1T-Li2MnO2, (0001) surface | DFT-r2SCAN (remark: on (0001), C next to Li, H to O) | final-state energy for CH4 dissociation onto adjacent sites (r2SCAN) 1.52 eV